Calculated properties

At the PBEsol ΔSCF on r2SCAN+rVV10 geometries level, an I atom (bonded to Si) of intact adsorbed SiH2I2 on bare (10-10) face of AlN (surface coverage 1.08 nm⁻²) (remark: not checked against measurements; at best metastable, as a reacted form is lower) shows an I 3d5/2 binding energy shift relative to I bonded to Si in gas-phase SiH2I2 of -1.44 eV.
According to r2SCAN ΔSCF on r2SCAN+rVV10 geometries, an I atom (bonded to Hf, and to Hf of the surface; I-Hf 2.95 Å, I-surface Hf 3.03 Å) of intact adsorbed HfI4 on pristine monoclinic HfO2(-111) (surface coverage 0.76 nm⁻²) (remark: not checked against measurements) has an I 3d5/2 binding energy shift relative to I bonded to Hf in gas-phase HfI4 of -1.77 eV, an initial-state component of the I 3d5/2 binding energy shift with respect to I bound to Hf in gaseous HfI4 of -0.67 eV and an electronic relaxation part of the iodine 3d5/2 XPS shift, referenced to I attached to Hf in HfI4 vapour of -1.10 eV.
At the PBEsol ΔSCF on r2SCAN+rVV10 geometries level, an I atom (bonded to Ti) of intact adsorbed TiI4 on Ir(111) surface with a 1/4 ML (2×2) oxygen overlayer in fcc hollow sites (surface coverage 0.98 nm⁻²) (remark: not checked against measurements; at best metastable, as a reacted form is lower; a bond of the surface opens) shows a core-level I 3d5/2 binding-energy shift (relative to I bonded to Ti in gaseous titanium tetraiodide, after adding the adsorbate-free surface's work function) of -1.94 eV.
According to PBEsol ΔSCF on r2SCAN+rVV10 geometries, an I atom (bonded to Hf) of intact adsorbed HfI4 on amorphous Si2N2O with 1.7 NH2, 3.4 OH and 3.4 NH per nm² (coverage 0.85 per nm²) (remark: not checked against measurements; one small patch, and a learned potential made the glass; the surface is metastable, as it has a lower form; a bond of the surface opens) has an I 3d5/2 binding energy shift relative to I bonded to Hf in gas-phase HfI4 of -3.14 eV.